DFT results

| Compound | System | Method | Remark | Result |
|---|---|---|---|---|
| perovskite SrTiO3 with 1 Zr for Ti in 4 formula units | (111) film at +2% biaxial strain, space group P1, pseudocubic axes a ≤ b ≤ c, single domain at 0 K and fixed strain | r2SCAN+rVV10 with PBEsol's Born charges and ε∞ | this method missed its lab check; for one orientation of the dopants; the cell is polar, so this may be a frozen ferroelectric's response; omits the quantum motion that keeps real SrTiO3 non-polar | directionally averaged static relative permittivity ε$_r$ 64.4; static out-of-plane permittivity 68.2; static relative permittivity along the a axis 75.5; static dielectric tensor component ε$_{bb}$ 72.9; static dielectric constant along c 44.9 |
| low quartz (SiO$_2$) | Al$_\text{Si}$ defect, ground-state configuration in each charge state | HSE06 | the supercell may bias an open shell's anisotropy; not checked against measurements | change in defect formation energy at -1.5% volumetric strain under hydrostatic deformation, charge state 0 28 meV; change in defect formation energy at +1.5% volumetric strain under hydrostatic deformation, charge state 0 -28 meV; formation enthalpy change of the defect in charge state 0 with -2% equibiaxial strain in the (001) plane 75 meV; formation enthalpy change of the defect in charge state 0 with +2% equibiaxial strain in the (001) plane -76 meV; change in defect formation energy at -1% strain under uniaxial stress along [100] for charge state 0, most favorable orientation 8 meV; change in defect formation energy at +1% strain under uniaxial stress along [100] for charge state 0, most favorable orientation -24 meV |
| Mn-decorated Σ19 (116)/[1$\bar{1}$0] STGB in BCC Mo | substitutional solute on the Mo site, 1.63 atoms nm⁻² | PBEsol | the functionals differ on the solute's moment | magnetic moment at the Mn solute site 0.00 Bohr magnetons |
| the gas-phase reaction SiI3OH → SiI2OH + I | - | CCSD(T)//PBE0-D3(BJ) | not checked against measurements | Δ$_r$H(298 K) 289.2 kJ/mol |
| Ir single atom on free-standing 1L h-BN with a four-atom vacancy cluster (one N plus three neighbours) whose 6 rim atoms are substituted by O | - | rev-vdW-DF2 on r2SCAN+rVV10 geometries | not checked against measurements; assumes that the spin changes freely | through-plane migration barrier across the sheet from the landing site 0.61 eV |
| rutile TiO$_2$ codoped with 1 Al_Ti and 1 F_O per 8 f.u. | (110) layer lattice-matched by strain to RuO$_2$, lowest in energy of the arrangements tried, Cm space group, parent rutile cell axes with a ≤ b | PBEsol on r2SCAN+rVV10 geometries | not checked against measurements | a-axis Born effective charge averaged over the Al atoms 3.67 e; mean Born effective charge Z*$_{bb}$ of Al 3.67 e; mean Born effective charge Z*$_{cc}$ of Al 3.78 e; a-axis Born effective charge averaged over the Ti atoms 5.96 e; mean Born effective charge Z*$_{bb}$ of Ti 5.96 e; mean Born effective charge Z*$_{cc}$ of Ti 6.53 e |
| bare Ru(0001) surface | reaction HfCl4 → HfCl4* (between the inhibitors) at a full inhibitor layer of pivalic acid (bound by tBuCOOH → C5H9O2* + ½ H2; 3.8 per nm²), less one molecule per cell,, simulation cell cross-section 1.57 nm² | rev-vdW-DF2//r2SCAN+rVV10 | not checked against measurements; other bonds change too; the inhibitors move aside, over an unknown barrier | reaction energy to the adsorbed products, relative to the separated reactants -2.23 eV |
| F on O's site in amorphous Ga-Zn oxide (Ga:Zn = 2:1) | at an O site originally bonded to Ga at 1.84 Å, Ga at 1.86 Å, Ga at 1.89 Å | HISS | a learned potential made the glass; not checked against measurements; one site in one model; includes a lasting rearrangement of the glass | (-/+) level's depth below the conduction band minimum -0.26 eV |
| an O vacancy in amorphous InGaZnO4 | mean over sites, Fermi level at the conduction band minimum, against ½O2 | DD-PBE0 | a learned potential made the glass; not checked against measurements | formation energy of the defect in the +2 charge state 4.10 eV |
| H-free amorphous silicon oxycarbide with 9 at.% C (Si$_{42}$C$_{10}$O$_{64}$ model) | reaction Si-C + NH3 → Si-NH2 + H-C of one molecule with one Si-C bond, for a representative 1.97 Å bond between the Si under attack (bound to 3 O, 1 C) and the leaving-group C (bound to 4 Si, at 100°, 110° and 111° to the bond) | r2SCAN on r2SCAN+rVV10 geometries | the same calculation in r2SCAN+rVV10 missed its lab check on reaction energies; the glass is a bond-switching model; other bonds change too | overall reaction energy from the free gas molecule and guest-free glass to the product (negative if downhill) 0.53 eV |
| overlayer of PF$_3$ on the Mo/N-terminated (001) surface of β-Mo$_2$N | cell cross-section 1.08 nm^2 | optB88-vdW//rev-vdW-DF2 | not checked against measurements | mean adsorption energy (per adsorbate, negative for favorable adsorption) at a surface density of 5.6 nm⁻² -1.38 eV |
| a single Ru adatom on W(110) with Pb in a quarter of its top layer | - | r2SCAN+rVV10 | the adatom is metastable, as it's lower once it enters or rearranges the surface; the added element's arrangement is assumed | exchange-reaction energy with a surface atom -1.709 eV |